Computed values

We ran r2SCAN+D4 on germanium telluride (GeTe) (No. 29) and found that its exfoliation energy is 18.5 meV/Å².
When Cu2BeHfTe4 (No. 111) is calculated with HSE, the volume is 27.2 Å³ per atom.
When Ta7Si5As6Se (P-4m2) is calculated with r²SCAN, the formation energy is -0.53 eV per atom.
We ran DD-RSH-CAM on K2S (Pnma) (atoms: as cut) and found that its theoretical band gap by DD-RSH-CAM is 4.74 eV.
When the (201) surface of Nb4Fe5Ni2Si (C2/m) is calculated with r²SCAN, the surface energy is 2.71 J/m².
We ran the study of adsorption in HSE06 (starting from r2SCAN's structures) on a β-gallium oxide(100) slab (No. 12) and found that its adsorption energy of OH by HSE06 is 2.49 eV.
When a neutral Si vacancy defect (v_Si) in CsBeSiH5 (No. 14) (silicon-rich environment) is calculated with r²SCAN, the formation energy is 0.12 eV.
When BiCu2SbS4 (No. 8) is calculated with r2SCAN+D4, the theoretical band gap is 0.82 eV.
When Cu in an interstitial position (Cu_i) in corundum-type Mg4Ta2O9 is calculated with r2SCAN, against HSE06's band edges, the defect's donor level, below the conduction-band bottom is 1.00 eV and the defect's deepest level, from the nearer band edge is 2.67 eV.
We ran r²SCAN on the (021) surface of TaGa2 (Cmcm) and found that its work function is 4.28 eV.
We ran r²SCAN on a Ta6MoN7(10-10) slab (No. 189) and found that its surface energy is 2.99 J/m².
We ran r2SCAN+rVV10 on TaMoTe3I (No. 59) and found that its net magnetic moment is 0.00 μB per atom.
When Mg6CoO7 (No. 148) is calculated with HSE (remark: without LO-TO splitting), the highest zone-center phonon frequency is 570 cm⁻¹.
When germanium ditelluride (GeTe2) (No. 156) is calculated with r2SCAN+D4, the density is 6.10 g/cm³ and the energy above competing phases is 45 meV/atom.
When BaZrP2 (No. 166) is calculated with r²SCAN, the shear modulus is 47 GPa and the Young's modulus is 116 GPa.
We ran r2SCAN+rVV10 on Ba2Sr2GeTe2 (No. 43) and found that its shear modulus is 18 GPa and its Young's modulus is 45 GPa.